Computed values

Compound  Symmetry  Method  Result
PtRh<sub>5</sub>Se<sub>8</sub>  F-43m  r2SCAN  Pt 5d electron count per atom (filled states) 8.8; Pt 5d-band center vs. E<sub>F</sub> (occupied states) -3.17 eV; Rh 4d electron count per atom (filled states) 8.0; Rh 4d-band center vs. E<sub>F</sub> (occupied states) -2.69 eV; Se 4p electron count per atom (filled states) 4.2; Se 4p-band center vs. E<sub>F</sub> (occupied states) -4.17 eV
ScAlO3  P21/m  r2SCAN  electric field gradient V<sub>zz</sub> at Sc -2.65 ×10²¹ V/m²; Sc-site field-gradient asymmetry parameter 0.91; Sc quadrupolar coupling constant C<sub>Q</sub> (absolute value) 14.1 MHz; highest ν<sub>NQR</sub>(Sc) 2.75 MHz; electric field gradient V<sub>zz</sub> at Al -1.01 ×10²¹ V/m²; Al-site field-gradient asymmetry parameter 0.35
Ba<sub>2</sub>RhF<sub>8</sub>  C2/m  r2SCAN  largest sphere-integrated spin magnetic moment 0.57 μ_B
SrScPt2Zn2  P-3m1  r2SCAN  reflectance at 450 nm 44 %; reflectance at 550 nm 60 %; reflectance at 633 nm 63 %; reflectance at 650 nm 60 %
beta-Co2As2O7  C2/m  r²SCAN+U  average QTAIM charge of Co 1.49 e; average QTAIM charge of As 2.90 e; average QTAIM charge of O -1.25 e
K2Ni2USe4  P-1  r2SCAN  plasma frequency 1.21 eV; √⟨v_F²⟩ 2.36 ×10⁵ m/s; resistivity–mean free path product (ρλ) 82.8 ×10⁻¹⁶ Ω m²; minimum plasma frequency 0.10 eV; largest principal value of ω<sub>p</sub> 1.70 eV; resistivity × MFP along the best axis 45.3 ×10⁻¹⁶ Ω m²
Y<sub>2</sub>ScHfAs<sub>4</sub>  P2/m  r2SCAN  interband imaginary permittivity ε″ at 3 eV 11; interband imaginary permittivity ε″ at 5 eV 10
Mn<sub>2</sub>Fe<sub>3</sub>Cr(PO<sub>4</sub>)<sub>6</sub>  P1  r²SCAN+U  Mn 3d electron count per atom (filled states) 5.0; occupied Mn 3d band centre relative to the VBM -3.16 eV; Fe 3d electron count per atom (filled states) 5.6; occupied Fe 3d band centre relative to the VBM -6.18 eV; Cr 3d electron count per atom (filled states) 3.9; occupied Cr 3d band centre relative to the VBM -3.54 eV
YNi<sub>4</sub>B  P6/mmm  r2SCAN  color coordinate L* 83; CIELAB a* (+ red, − green) 0.00; CIELAB yellow-blue coordinate b* 4; chroma C* 4
TaIrSi  F-43m  HSE06  theoretical minimum direct band gap 2.24 eV; theoretical SOC-corrected band gap 1.42 eV; theoretical spin-orbit-corrected direct band-gap energy 2.26 eV
HfCuSi  Pnma  r2SCAN  average QTAIM charge of Hf 1.52 e; average QTAIM charge of Cu -0.56 e; average QTAIM charge of Si -0.96 e
Au<sub>7</sub>Zn  Fm-3m  r2SCAN  average QTAIM charge of Au -0.10 e; average QTAIM charge of Zn 0.67 e